First-principles data

Crystal; Space group; Case; experiment; Method; Phonon contribution to the basal-plane electrical resistivity at 300 K [μΩ·cm]; Phonon-limited electrical resistivity ρc at 300 K [μΩ·cm]; λe-ph; Conduction-electron mean free path at 300 K [nm]
SSc₂; #164; -; -; r²SCAN; 54.01; 45.61; 0.352; 3.411
alpha-tantalum; -; uniaxial strain ε = +2% along [001]; "unstrained Ta (Im-3m): resistivity = 13.5 μΩ cm (298 K), electron–phonon coupling constant = 0.65; unstrained Ta (bcc, Im-3m): resistivity = 12.4 μΩ cm (293 K)"; PBEsol; 12.74; 13.46; 0.963; 3.567